DFT results

According to r²SCAN, MnFeSe2 (P-4m2) has a formation energy of -0.42 eV atom⁻¹.
According to r²SCAN, Zr5Ge3 (P63/mcm) (spin-unpolarized) has a formation energy of -0.87 eV atom⁻¹.
At the GGA-PBE level, Cs2Be3S4 (C222) shows a formation energy of -1.07 eV atom⁻¹.
According to r²SCAN+rVV10, HfSeS (R-3m) has a formation energy of -1.67 eV atom⁻¹.
At the r²SCAN level, Sc2Pd3AgSi4 (P4/nmm) shows a formation energy of -0.70 eV atom⁻¹.
At the r²SCAN level, AgPdF3 (Imma) shows a formation energy of -1.32 eV atom⁻¹.
At the r²SCAN level, LaPd3Si2 (Imma) shows a formation energy of -0.83 eV atom⁻¹.
According to r²SCAN+rVV10, Mg2SCl2 (P-3m1) has a formation energy of -2.01 eV atom⁻¹.
At the r²SCAN+D4 level, (S2F3)(AsF6) (P21) shows a formation energy of -1.83 eV atom⁻¹.
According to r²SCAN+U+rVV10, MnWI5 (Ama2) has a formation energy of -0.45 eV atom⁻¹.
At the HSE level, CuMnTeI (I212121) shows a formation energy of -0.53 eV atom⁻¹.
As measured, P4S4 (phase not stated) has a formation enthalpy of -0.2209 eV/atom (298 K). At the r²SCAN+D4 level, tetraphosphorus tetrasulfide (P21) shows a formation energy of -0.13 eV atom⁻¹.
According to r²SCAN, stannite copper cadmium tin selenide (I-42m) has a formation energy of -0.45 eV atom⁻¹.
At the r²SCAN level, rhodium orthovanadate (I41md) shows a formation energy of -1.83 eV atom⁻¹.
At the r²SCAN level, CaAuSb (P63/mmc) shows a formation energy of -0.92 eV atom⁻¹.
According to r²SCAN, Zr2Mn3Si (R-3m) has a formation energy of -0.39 eV atom⁻¹.
Experimentally, TlBr (Pm-3m) has a formation enthalpy of -173.2 kJ/mol (298.15 K). At the rev-vdW-DF2 level, TlBr (R3m) shows a formation energy of -0.77 eV atom⁻¹.
According to r²SCAN, Eu2Ir9B6 (P6/mmm) has a formation energy of -0.56 eV atom⁻¹.
At the r²SCAN level, Mn2FeO4 (C2/c) shows a formation energy of -1.93 eV atom⁻¹.
At the r²SCAN level, Ra5PdTl2 (Fmmm) shows a formation energy of -0.34 eV atom⁻¹.
According to GGA-PBE, Ta3W2Si3 (P63/mcm) has a formation energy of -0.39 eV atom⁻¹.
At the HSE level, Cs2LiScF6 (Fm-3m) shows a formation energy of -3.42 eV atom⁻¹.
According to r²SCAN+U, BaMnSi2O6 (P21) has a formation energy of -2.95 eV atom⁻¹.
At the GGA-PBE level, MnCr3N4 (P-6m2) shows a formation energy of -0.40 eV atom⁻¹.
At the r²SCAN level, ordered LiMg0.75Hg0.25 (R3m) shows a formation energy of -0.15 eV atom⁻¹.
At the optB86b-vdW level, Pb2BrF3 (P-3m1) shows a formation energy of -2.06 eV atom⁻¹.
According to r²SCAN, Cs2CuO2 (Immm) has a formation energy of -0.95 eV atom⁻¹.
According to r²SCAN, Cs2HgMnCl6 (Fm-3m) has a formation energy of -1.69 eV atom⁻¹.
At the r²SCAN level, CuMnF6 (I4/mmm) shows a formation energy of -2.32 eV atom⁻¹.
At the GGA-PBE level, Cs4Cl5 (Cmmm) shows a formation energy of -1.79 eV atom⁻¹.
At the r²SCAN level, Ca3As4 (Fdd2) shows a formation energy of -1.11 eV atom⁻¹.
At the r²SCAN level, LiYS2 (R-3m) shows a formation energy of -2.12 eV atom⁻¹.